Simulation summary

crystal & space group & case & theory & remark & volume [Å³ per atom] \\
\hline
cubic CoNi5O8 & F-43m & ε_biax = -2% in the (111) plane & PBEsol & doubtful & 9.1 \\
monoclinic HfSbTe4 & C2/m & - & vdW-DF2 & - & 36.7 \\
tetragonal Li10Zn4O9 & P42/nmc & - & HSE06 & - & 9.4 \\
Zr3Co3Zn2Hg & Amm2 & Amm2 order with 50% unlike pairs & r2SCAN & - & 16.2 \\
Ta2MoOs & Fm-3m & - & PBEsol & - & 16.0 \\
trigonal NbPt2SSe5 & P3m1 & - & rev-vdW-DF2 & - & 21.2 \\
Ru2Co3Ni & Pm & - & PBEsol & - & 11.4 \\
rhombohedral Pb2CGe & R3m & -0.75% axial strain in the [0001] direction & r2SCAN & - & 25.1 \\